Computed values

The reaction ZrCp(NMe2)3 → Zr(C5H5)(NMe2)2* + NMe2* (dissociative adsorption) on bare Si(100), with buckled dimers (p(2×2)) (1.18 nm² cell) was studied in r²SCAN+rVV10 (remark: crowded by its periodic images), where its TS bond length of the new Zr-Si bond equals 2.81 Å, its TS bond length of the new N-Si bond equals 1.81 Å and its saddle-point distance R(Zr···N) of the bond broken in the reaction equals 3.14 Å.